{"formula": "H-covered Si(001)-2×1", "case": "band of the Ge-H stretch of GeH bonded to B, Ge and two Si (one mode per cell) at the reacting site after the step BH3(g) + H* → BH2* + H2(g) (at a surface Ge atom next to Ge), 2.4 nm² cell", "xc": "rev-vdW-DF2", "remark": "not checked against measurements; the product may have lower forms", "infrared intensity (per cell, field normal to the surface) [km/mol]": 13}
{"formula": "a-SiO₂ (4.1 OH/nm²)", "case": "band of the wag of CH2 bonded to two C (one mode per cell) at the reacting site after the step O-H* + Si(nPr)(OMe)3 → O-Si(nPr)(OMe)2* + MeOH, 1.5 nm² surface cell", "xc": "PBEsol", "remark": "not checked against measurements; one small patch, and a learned potential made the glass; the product may have lower forms", "infrared intensity (per cell, field normal to the surface) [km/mol]": 1.8}
{"formula": "β-Si3N4(0001) with 6.0 NH2 and 6.0 NH per nm²", "case": "band of the rock of CH3 bonded to Si (the 3rd highest in wavenumber of 3 such; 2 modes per cell) at the reacting site after the step N-H* + SiMe3Cl → N-SiMe2Cl* + CH4, 1.5 nm² cell", "xc": "rev-vdW-DF2", "remark": "not checked against measurements; the product may have lower forms", "infrared intensity (per cell, field normal to the surface) [km/mol]": 7.6}